Zr₂TiHfO₈ [P4̄2m], uniaxial strain ∥ [001]: -1% | PBEsol | unit-cell parameter a 5.059 Å | unit-cell parameter c 4.976 Å | density 6.999 g/cm3 | mean distance to the closest neighbouring atom 1.978 Å | smallest first-neighbour distance of hafnium 2.053 Å | maximum distance from Hf to its first-shell neighbors 2.334 Å
GeSiO4 [Imm2], at 5 GPa | r2SCAN | unit-cell parameter a 5.386 Å | b lattice parameter 7.967 Å | unit-cell parameter c 9.151 Å | density 2.786 g/cm3 | mean distance to the closest neighbouring atom 1.623 Å | smallest first-neighbour distance of germanium 1.706 Å
PdRbCsIBr₅ [Imm2] | r2SCAN | unit-cell parameter a 7.668 Å | b lattice parameter 7.759 Å | unit-cell parameter c 10.52 Å | density 4.516 g/cm3 | mean distance to the closest neighbouring atom 2.807 Å | smallest first-neighbour distance of bromine 2.497 Å
Zn₂CuAg [P4/mmm], uniaxial strain ∥ [110]: +3% | PBE | unit-cell parameter a 3.081 Å | unit-cell parameter c 6.199 Å | density 8.531 g/cm3 | mean distance to the closest neighbouring atom 2.615 Å | smallest first-neighbour distance of zinc 2.567 Å | maximum distance from Zn to its first-shell neighbors 3.081 Å
ZrTa2RuCo [P4/mmm] | PBE | unit-cell parameter a 3.189 Å | unit-cell parameter c 16.32 Å
Ni₂STe [R3m] | PBE+D3(BJ) | unit-cell parameter a 3.576 Å | unit-cell parameter c 17.96 Å | density 6.939 g/cm3 | mean distance to the closest neighbouring atom 2.319 Å | smallest first-neighbour distance of nickel 2.171 Å | maximum distance from Ni to its first-shell neighbors 2.470 Å
NbHf₂TiO₈ [P2] | PBEsol | unit-cell parameter a 5.555 Å | b lattice parameter 5.558 Å | unit-cell parameter c 5.756 Å | density 6.657 g/cm3 | mean distance to the closest neighbouring atom 1.993 Å | cell angle beta (conventional cell) 118.6 degrees
cupric oxide [P4₂/mmc] | PBE | unit-cell parameter a 2.958 Å | unit-cell parameter c 5.178 Å | density 5.829 g/cm3 | mean distance to the closest neighbouring atom 1.966 Å [experiment: CuO (tenorite, C2/c): density = 6.508 g/cm³ (299 K)]
CdHgCs₄Te₂ [R3̄m], +2% equibiaxial strain in (0001) | PBE | unit-cell parameter a 6.588 Å | unit-cell parameter c 31.37 Å | density 4.647 g/cm3 | mean distance to the closest neighbouring atom 3.914 Å | smallest first-neighbour distance of mercury 3.910 Å | maximum distance from Hg to its first-shell neighbors 4.018 Å
MoWN₂ [P3̄m1], -1% equibiaxial strain in (112̄0) | PBEsol | unit-cell parameter a 2.814 Å | unit-cell parameter c 5.632 Å | density 13.12 g/cm3 | mean distance to the closest neighbouring atom 2.152 Å | smallest first-neighbour distance of tungsten 2.151 Å | maximum distance from W to its first-shell neighbors 2.154 Å
AlInSc₂O₆ [R3], -2% equibiaxial strain in (0001) | PBE | unit-cell parameter a 5.162 Å | unit-cell parameter c 14.41 Å | density 4.909 g/cm3 | mean distance to the closest neighbouring atom 1.976 Å | smallest first-neighbour distance of aluminum 1.896 Å | maximum distance from Al to its first-shell neighbors 1.991 Å
Au4InBi [R3], -3% uniaxial strain along [0001] | PBEsol | unit-cell parameter a 5.634 Å | unit-cell parameter c 13.16 Å | density 15.31 g/cm3 | mean distance to the closest neighbouring atom 2.838 Å | smallest first-neighbour distance of indium 3.021 Å | maximum distance from In to its first-shell neighbors 3.604 Å
YTaO4 [P-4m2] | LDA | unit-cell parameter a 3.533 Å | unit-cell parameter c 5.273 Å | density 8.423 g/cm3 | mean distance to the closest neighbouring atom 2.092 Å [experiment: YTaO4 (phase not stated): density = 7.5 g/cm³ (Nb-activated phosphor)]
Sn₅Ge₇ [C2], -1.5% equibiaxial strain in (010) | r2SCAN | unit-cell parameter a 8.763 Å | b lattice parameter 9.051 Å | unit-cell parameter c 7.428 Å | density 6.212 g/cm3 | mean distance to the closest neighbouring atom 2.578 Å | smallest first-neighbour distance of tin 2.661 Å
VZr₂HfN₄ [Pmm2] | r2SCAN | unit-cell parameter a 3.203 Å | b lattice parameter 4.499 Å | unit-cell parameter c 6.322 Å | density 8.529 g/cm3 | mean distance to the closest neighbouring atom 2.222 Å
PtPF [P3m1], pressure: 2 GPa | rev-vdW-DF2 | unit-cell parameter a 3.330 Å | unit-cell parameter c 4.802 Å | density 8.823 g/cm3 | mean distance to the closest neighbouring atom 2.322 Å
Nb₂TaN₃ [P6̄m2], -1.5% equibiaxial strain in (0001) | r2SCAN | unit-cell parameter a 2.904 Å | unit-cell parameter c 8.692 Å | density 10.69 g/cm3 | mean distance to the closest neighbouring atom 2.213 Å | smallest first-neighbour distance of nitrogen 2.211 Å | maximum distance from N to its first-shell neighbors 2.222 Å
In₂PAs [P3m1], +2% equibiaxial strain in (0001) | r2SCAN | unit-cell parameter a 4.332 Å | unit-cell parameter c 20.57 Å | density 4.999 g/cm3 | mean distance to the closest neighbouring atom 2.600 Å | smallest first-neighbour distance of indium 2.563 Å | maximum distance from In to its first-shell neighbors 2.650 Å
Ni₃CoFe₄ [I4/mmm] | PBEsol | unit-cell parameter a 4.962 Å | unit-cell parameter c 6.977 Å | density 8.863 g/cm3 | mean distance to the closest neighbouring atom 2.474 Å | smallest first-neighbour distance of nickel 2.474 Å | maximum distance from Ni to its first-shell neighbors 2.481 Å
alpha-NaS [P-62m], +2.4% biaxial strain in the (0001) plane | PBE | unit-cell parameter a 7.855 Å | unit-cell parameter c 5.345 Å | density 1.920 g/cm3 | mean distance to the closest neighbouring atom 2.550 Å | smallest first-neighbour distance of sodium 2.912 Å | maximum distance from Na to its first-shell neighbors 2.999 Å [experiment: unstrained NaS (α, Na2O2 type, P-62m): a = 7.629, c = 5.394 Å (X-ray diffraction), density = 2.01 g/cm³]
MoWS4, sheet | PBE | unit-cell parameter a 3.185 Å | b lattice parameter 5.518 Å | mean distance to the closest neighbouring atom 2.414 Å | geometric thickness (center to center of the outermost atoms) 3.135 Å | smallest first-neighbour distance of sulfur 2.411 Å | maximum distance from S to its first-shell neighbors 2.422 Å
WTiO4 [Pmn21], +2% biaxial strain in the (001) plane | r2SCAN | unit-cell parameter a 2.912 Å | b lattice parameter 9.741 Å | unit-cell parameter c 4.657 Å | density 7.434 g/cm3 | mean distance to the closest neighbouring atom 1.952 Å | smallest first-neighbour distance of titanium 1.910 Å
Ti₂ZrPb₃O₉ [Cmmm] | r2SCAN | unit-cell parameter a 5.678 Å | b lattice parameter 17.01 Å | unit-cell parameter c 4.032 Å | density 8.123 g/cm3 | mean distance to the closest neighbouring atom 2.090 Å
CoPd [R-3m] | PBE | unit-cell parameter a 2.684 Å | unit-cell parameter c 12.87 Å | density 10.26 g/cm3 | mean distance to the closest neighbouring atom 2.646 Å